Ge migration along the Si⁰–Si³⁺–O path at the Si(001)/SiO2 interface (model A, entry 2, Si–Si = 2.33 Å, Si–O–Si = 124°) | PET-MAD (a learned potential) | site energy difference (final site minus initial site): 0.568 eV | migration energy: 1.33 eV
C jump between two O neighbors of Si⁴⁺ around site 13 in oxygen-deficient amorphous SiO2 (one O vacancy, Si-O-Si = 120° and 151°) | r²SCAN (VASP, on a learned potential's structure) | site energy difference (final site minus initial site): -0.361 eV | migration energy: 1.31 eV
Si¹⁺–Si¹⁺–O hopping pathway for Pb in Si(110)/SiO2 interface model D (entry 51, d_Si–Si = 2.46 Å, θ_Si–O–Si = 149°) | r²SCAN (CP2K, on a learned potential's structure) | site energy difference (final site minus initial site): -0.524 eV | migration energy: 0 eV
S migration along Si³⁺–O–Si⁴⁺ in model C of the Si(110)/SiO2 interface (across site 32, Si–O–Si bond angle 155°) | PET-MAD (a learned potential) | site energy difference (final site minus initial site): -0.359 eV | migration energy: 0.408 eV
Ge migrating via a Si⁴⁺-N-Si⁴⁺ linkage, with N on the O site, in model G of the amorphous SiO2 network (across linkage 21, Si-O-Si 130°) | r²SCAN (CP2K, relaxed) | site energy difference (final site minus initial site): -2.04 eV | migration energy: 0.16 eV
P diffusion along Si⁴⁺–O–Si⁴⁺ in a-SiO2 (model A, crossing 1, ∠Si–O–Si = 119°) | HSE06 (VASP, on relaxed structures) | site energy difference (final site minus initial site): -0.149 eV | migration energy: 1.03 eV
O hopping along Ge(for Si⁴⁺)-CH2(for O)-Si⁴⁺ in amorphous SiO2, model G (across 21: Si-O-Si 130°) | HSE06 hybrid DFT | site energy difference (final site minus initial site): -0.991 eV | migration energy: 2.49 eV
B jump along Si(0)-Si(II)-O in model B of the Si(001)–SiO2 interface strained by +6.0% (entry no. 55, Si-Si distance 2.36 Å, Si-O-Si angle 153°) | PET-MAD (a learned potential) | site energy difference (final site minus initial site): -0.413 eV | migration energy: 0.0781 eV
C hopping along NH(for O)-Si⁴⁺-O at a Si(001)/SiO2 interface, model A (around 25: Si-O-Si 148° and 114°) | HSE06 hybrid DFT | site energy difference (final site minus initial site): 1.57 eV | migration energy: 4.37 eV
Li hopping along Si⁰-Si²⁺-O at a Si(001)/SiO2 interface, model A (entry 20: Si-Si 2.36 Å, Si-O-Si 139°) at +8.0% strain with charge +1 | HSE06 hybrid DFT | site energy difference (final site minus initial site): -0.738 eV | migration energy: 0.0727 eV
Se hopping along Si³⁺-O-Si⁴⁺ at a Si(001)/SiO2 interface, model A (across 12: Si-O-Si 140°) | HSE06 hybrid DFT | site energy difference (final site minus initial site): 0.029 eV | migration energy: 1.42 eV
Ga migration along the Si⁰–Si³⁺–O path at the Si(001)/SiO2 interface (model A, entry 5, Si–Si = 2.33 Å, Si–O–Si = 131°) | PET-MAD (a learned potential) | site energy difference (final site minus initial site): 1.52 eV | migration energy: 1.83 eV
N hopping along NH(for O)-Si⁴⁺-NH(for O) at a Si(110)/SiO2 interface, model A (around 19: Si-O-Si 139° and 147°) at -1.2% strain | r²SCAN (VASP, on a learned potential's structure, mesh: 2) | site energy difference (final site minus initial site): -0.248 eV | migration energy: 2.37 eV
Al hopping along Si⁴⁺-O-Si⁴⁺ in amorphous SiO2, model B (across 27: Si-O-Si 137°) | HSE06 (VASP, on relaxed structures) | site energy difference (final site minus initial site): 0.200 eV | migration energy: 0.564 eV
gallium moving along the O-Al-O linkage formed by aluminum substitution for Si⁴⁺ in model C of a thick interface between Si(001) and SiO2 (around site 3, Si-O-Si angles of 129° and 147°) | PET-MAD (a learned potential) | site energy difference (final site minus initial site): -3.19 eV | migration energy: 0.0142 eV
B hopping along Si³⁺-O-Ga(for Si⁴⁺) at a rough Si(001)/SiO2 interface (across 28: Si-O-Si 163°) at +4.4% strain | HSE06 (VASP, on relaxed structures) | site energy difference (final site minus initial site): -0.0416 eV | migration energy: 1.57 eV
Pt hopping along Si⁴⁺-O-Si⁴⁺ in amorphous SiO2, model A (across 1: Si-O-Si 119°) | PET-MAD (a learned potential) | site energy difference (final site minus initial site): -0.300 eV | migration energy: 0.562 eV
O hopping along O-Si⁴⁺-O in amorphous SiO2, model A (around 134: Si-O-Si 171° and 138°) | r²SCAN (VASP, on a learned potential's structure) | site energy difference (final site minus initial site): 0.0136 eV | migration energy: 1.60 eV
N jump along Si(0)-Si(II)-O in model B of the Si(001)–SiO2 interface strained by -1.2% (entry no. 21, Si-Si distance 2.35 Å, Si-O-Si angle 142°) | HSE06 (CP2K, on relaxed structures) | site energy difference (final site minus initial site): 4.41 eV | migration energy: 4.82 eV
Si diffusion step along Si⁰–Si²⁺–O in SiO2/Si(110) interface model D (entry 25, d(Si–Si) = 2.35 Å, ∠Si–O–Si = 134°) | HSE06 (VASP, on relaxed structures) | site energy difference (final site minus initial site): 0.953 eV | migration energy: 1.23 eV
O–Si(IV)–O migration pathway of sodium at the interface between Si(001) and SiO2 for charge state +1 (structure B strained by -1.5%, around site 15, Si–O–Si bridges of 143° and 135°) | HSE06 (CP2K, on a learned potential's structure) | site energy difference (final site minus initial site): -1.17 eV | migration energy: 0.0175 eV
lead atom hopping via Si⁰–C–CH2, with carbon in place of Si⁺ and CH2 in place of oxygen, in model A of the +1.4%-strained Si(110)–SiO2 interface (entry no. 46, Si–Si distance 2.36 Å, Si–O–Si angle 146°) | PET-MAD (a learned potential) | site energy difference (final site minus initial site): -0.075 eV | migration energy: 1.41 eV
O hopping along O-Si⁴⁺-CH2(for O) in amorphous SiO2, model D (around 18: Si-O-Si 116° and 148°) | PET-MAD (a learned potential) | site energy difference (final site minus initial site): -2.59 eV | migration energy: 2.20 eV
Be migration path Si(0)-Si(+2)-O at the SiO2-on-Si(001) interface (model A, entry 12, Si-Si spacing 2.33 Å, Si-O-Si angle 138 deg) | HSE06 (VASP, on relaxed structures) | site energy difference (final site minus initial site): -1.23 eV | migration energy: 0.556 eV
Se hopping along Si⁰-Si¹⁺-PH(for O) at a Si(111)/SiO2 interface, model E (entry 21: Si-Si 2.38 Å, Si-O-Si 127°) | HSE06 hybrid DFT | site energy difference (final site minus initial site): 0.409 eV | migration energy: 2.18 eV
As hopping along Si⁰-Ge(for Si³⁺)-O at a Si(110)/SiO2 interface, model A (entry 1: Si-Si 2.33 Å, Si-O-Si 125°) with charge -1 | HSE06 (CP2K, on a learned potential's structure) | site energy difference (final site minus initial site): -0.503 eV | migration energy: 0.304 eV
Sb hopping along Si⁰-Si³⁺-O at a Si(001)/SiO2 interface, model B (entry 5: Si-Si 2.34 Å, Si-O-Si 137°) at +0.4% strain | HSE06 (VASP, on a learned potential's structure) | site energy difference (final site minus initial site): 1.25 eV | migration energy: 1.79 eV
Te diffusion hop along the Si⁴⁺–N–Si⁴⁺ bridge, with N substituting for O, in model B of amorphous SiO2 (across 1, Si–O–Si bond angle 114°) | PET-MAD (a learned potential) | site energy difference (final site minus initial site): 0.0409 eV | migration energy: 0.701 eV
O hopping along O-Si⁴⁺-SiH2(for O) at a Si(110)/SiO2 interface, model D (around 2: Si-O-Si 115° and 130°) | HSE06 hybrid DFT | site energy difference (final site minus initial site): -5.82 eV | migration energy: 0.518 eV
Cs migration along the NH–Si⁴⁺–O path (NH replacing O) in amorphous SiO2 (model A, around site 116, Si–O–Si angles of 154° and 141°) | PET-MAD (a learned potential) | site energy difference (final site minus initial site): 1.26 eV | migration energy: 4.26 eV
Si hopping along Si³⁺-Ge(for O)-Si⁴⁺ at a Si(001)/SiO2 interface, model A (across 1: Si-O-Si 118°) | r²SCAN (VASP, on a learned potential's structure) | site energy difference (final site minus initial site): -0.589 eV | migration energy: 0.247 eV
H hopping along Si⁰-Si¹⁺-CH2(for O) at a Si(110)/SiO2 interface, model H (entry 22: Si-Si 2.38 Å, Si-O-Si 132°) at +3.0% strain | PET-MAD (a learned potential) | site energy difference (final site minus initial site): 0.525 eV | migration energy: 1.35 eV